According to LDA, the point defect Sn(W) in Rh3 W1 [P6₃/mmc, No. 194] (1 in 6) has a density of states N(E) averaged over approximately EF ± 0.4 eV of 0.715 states/eV per atom.
At the r2SCAN level, Ag substituting for Cu in AuCuGa2O4 [P-6m2] (1 in 4) shows an a of 2.987 angstrom, a cell parameter along the c axis of 12.01 angstrom, a doped-site bond distance d_avg, averaged over the 2 nearest neighbours of 2.024 angstrom and a relative change in volume per atom of 1.167 %.